Calculated properties

1. rhombohedral AlBN2 (R3m), ε_[0001] = -1.5%, uniaxial: r2SCAN lowest optical phonon at the zone centre (negative if imaginary) 167.2 cm⁻¹, mean lattice thermal conductivity at 300 K 32.44 W/(m K), lattice thermal conductivity across the c axis at 300 K 32.41 W/(m K), mean lattice thermal conductivity at 300 K with a single isotope of each element 32.96 W/(m K)